We ran DFT-HSE06 on Be on B's site next to Si on B's site in h-BN in P63/mmc (at the measured lattice, charge -1, spin 1/2, about C1 symmetry) (remark: this charge is never the stable one) and found that its net unpaired spin on all boron atoms combined is 0.12 electrons, its net unpaired spin on all beryllium atoms combined is 0.00 electrons, its net unpaired spin on all nitrogen atoms combined is 0.31 electrons and its net unpaired spin on all silicon atoms combined is 0.57 electrons.
We ran r2SCAN on HSE06 geometries on the B-B pair (BMg–BMg) in magnesia (MgO) in #225 (charge -1, spin 1/2, about C2v symmetry) and found that its net unpaired spin on all boron atoms combined is 0.64 electrons, its net unpaired spin on all magnesium atoms combined is 0.04 electrons and its net unpaired spin on all oxygen atoms combined is 0.32 electrons.
When the Be-B pair (BeC–BC) in cubic diamond (carbon) (charge 0, spin 1/2, about Cs symmetry) is calculated with DD-PBE0 on HSE06 geometries (remark: probably depends on the cell's size), the net unpaired spin on all boron atoms combined is 0.00 electrons, the net unpaired spin on all beryllium atoms combined is 0.08 electrons and the net unpaired spin on all carbon atoms combined is 0.92 electrons.
When the Cl-B pair (ClC–BC) in 4H-silicon carbide (4H polytype, charge -1, spin 1/2, on the hexagonal site of C and the quasi-cubic site of C, about C1 symmetry) is calculated with r2SCAN on HSE06 geometries, the net unpaired spin on all boron atoms combined is 0.00 electrons, the net unpaired spin on all carbon atoms combined is 0.31 electrons, the net unpaired spin on all chlorine atoms combined is 0.02 electrons and the net unpaired spin on all silicon atoms combined is 0.67 electrons.